At the r2SCAN meta-GGA level, lanthanum vanadate (P21/c) shows an electron mass (normal to the ab plane) of 4.9 m_e, an electron mass (along b) of 5.0 m_e and an electron mass (along a) of 13 m_e.
According to r2SCAN+U, CaMgMnF6 (P-31c) has an electron mass (in the ab plane) of 0.57 m_e and an electron mass (along c) of 0.60 m_e.